α-cristobalite SiO2(101) with a surface Cl concentration of 4.9 × 10¹⁴ atoms/cm², etch step (*O)3SiCl + HF(g) → (*O)3SiF + HCl(g) (HF replacing Cl), computational cell spanning 1.63 nm² in the surface plane by r²SCAN+rVV10 (remark: charges from the smooth valence density) -> atoms-in-molecules charge on the reacting silicon atom in the transition structure 3.20 e, atoms-in-molecules charge on the reacting chlorine atom in the transition structure -0.63 e, atoms-in-molecules charge on the reacting fluorine atom in the transition structure -0.80 e, atoms-in-molecules charge on the reacting hydrogen atom in the transition structure 0.64 e